Calculations on the (11-20) surface of SrCoGe2 (R-3m) (4.0 Å film) with r2SCAN (remark: doubtful) yield a surface energy σ of 0.88 J m-2.

Calculations on the (001) tetragonal Ir5Rh4 surface (No. 139) (3.8 Å film) with vdW-DF (remark: doubtful: it includes the strain energy of another functional's geometry) yield a surface energy σ of 2.59 J m-2.

With PBEsol, we obtain for the (100) orthorhombic Ti3PdAl2 surface (No. 65) (3.8 Å film) a surface energy σ of 1.98 J m-2.

With r2SCAN, we obtain for the (100) monoclinic Fe2Ir surface (No. 12) (4.2 Å film) a surface energy σ of 2.80 J m-2.

Calculations on the (10-10) hexagonal Hf3RhAu2Al3 surface (No. 189) (17.3 Å film) with HSE06 (remark: doubtful: it includes the strain energy of another functional's geometry) yield a surface energy σ of 2.05 J m-2.

Calculations on the (11-20) hexagonal ordered Hf0.5Zr0.5B2 surface (No. 191) (7.9 Å film) with optB88-vdW (remark: doubtful: it includes the strain energy of another functional's geometry) yield a surface energy σ of 3.71 J m-2.

Calculations on the (100) monoclinic Rb2CaSn2Se4 surface (No. 12) (7.7 Å film) with SevenNet-0 (machine-learned potential) yield a surface energy σ of 0.11 J m-2.

Calculations on the (110) tetragonal RuIr3 surface (No. 123) (7.6 Å film) with HISS (remark: doubtful: it includes the strain energy of another functional's geometry) yield a surface energy σ of 3.77 J m-2.

Calculations on the (100) surface of Cs2Te3 (Immm) (4.4 Å film) with PBEsol yield a surface energy σ of 0.16 J m-2.

With r²SCAN+D3(BJ)+SOC, we obtain for the (110) cubic Hf2MoPd surface (No. 225) (11.5 Å film) a surface energy σ of 2.62 J m-2.

Calculations on the (010) monoclinic Rh4NiZn surface (No. 12) (7.9 Å film) with LDA (remark: doubtful: it includes the strain energy of another functional's geometry) yield a surface energy σ of 3.18 J m-2.

With HSE06, we obtain for the (100) orthorhombic YRuO3 surface (No. 62) (5.8 Å film) (remark: doubtful: it includes the strain energy of another functional's geometry) a surface energy σ of 1.60 J m-2.

Calculations on the (11-20) hexagonal MgCuP surface (No. 186) (9.9 Å film) with vdW-DF2 (remark: doubtful: it includes the strain energy of another functional's geometry) yield a surface energy σ of 0.37 J m-2.

With MACE-MPA-0 (machine-learned potential), we obtain for the (001) lacunar spinel V4GaSe8 surface (No. 216) (5.0 Å film) a surface energy σ of 0.23 J m-2.

Calculations on the (110) tetragonal ZrTi2V2N5 surface (No. 139) (8.5 Å film) with PBEsol yield a surface energy σ of 1.23 J m-2.

Calculations on the (101) tetragonal Sc3Mo4 surface (No. 139) (9.4 Å film) with HSE06 (remark: doubtful: it includes the strain energy of another functional's geometry) yield a surface energy σ of 2.18 J m-2.

Calculations on the (110) tetragonal Nb5Mo4Co surface (No. 123) (4.5 Å film) with PBEsol yield a surface energy σ of 2.69 J m-2.

Calculations on the (100) tetragonal ScZrTaO6 surface (No. 102) (7.2 Å film) with r²SCAN+D3(BJ) yield a surface energy σ of 1.52 J m-2.

With r²SCAN+SOC, we obtain for the (110) tetragonal TiTa2NbC4 surface (No. 123) (11.0 Å film) (remark: doubtful: it includes the strain energy of another functional's geometry) a surface energy σ of 1.69 J m-2.

With HSE06, we obtain for the (110) monoclinic Ca2Bi3 surface (No. 12) (12.0 Å film) (remark: doubtful: it includes the strain energy of another functional's geometry) a surface energy σ of 0.39 J m-2.

With MEAM (force field), we obtain for the (11-20) rhombohedral Co3Cu surface (No. 166) (4.9 Å film) a surface energy σ of 1.94 J m-2.

With SevenNet-0 (machine-learned potential), we obtain for the (10-10) hexagonal MgIrGe surface (No. 189) (17.1 Å film) a surface energy σ of 1.12 J m-2.

Calculations on the (001) orthorhombic ScHfAg surface (No. 62) (6.0 Å film) with r2SCAN yield a surface energy σ of 2.18 J m-2.

Calculations on the (100) tetragonal ordered In0.75Ga0.25P surface (No. 121) (8.7 Å film) with r2SCAN yield a surface energy σ of 1.08 J m-2.

With SG4, we obtain for the (110) tetragonal Ru3PtGeSi3 surface (No. 99) (10.6 Å film) (remark: doubtful: it includes the strain energy of another functional's geometry) a surface energy σ of 1.28 J m-2.

Calculations on the (101) tetragonal K2MnCl4Br2 surface (No. 139) (17.0 Å film) with vdW-DF-C09 (remark: doubtful: it includes the strain energy of another functional's geometry) yield a surface energy σ of 0.23 J m-2.

With MS-B86bl, we obtain for the (10-10) trigonal PtB surface (No. 164) (10.6 Å film) (remark: doubtful: it includes the strain energy of another functional's geometry) a surface energy σ of 1.63 J m-2.

Calculations on the (100) triclinic Pd4Au7 surface (No. 2) (9.6 Å film) with PBEsol yield a surface energy σ of 1.62 J m-2.

With r2SCAN, we obtain for the (100) tetragonal KAgSe surface (No. 129) (8.9 Å film) a surface energy σ of 0.39 J m-2.

Calculations on the (110) tetragonal WCo2Al surface (No. 123) (3.8 Å film) with LDA (remark: doubtful: it includes the strain energy of another functional's geometry) yield a surface energy σ of 3.06 J m-2.

With SevenNet-0 (machine-learned potential), we obtain for the (100) orthorhombic WPd3 surface (No. 59) (6.8 Å film) a surface energy σ of 2.12 J m-2.

Calculations on the (110) tetragonal Ir8Cu surface (No. 139) (11.4 Å film) with r²SCAN+SOC (remark: doubtful: it includes the strain energy of another functional's geometry) yield a surface energy σ of 3.00 J m-2.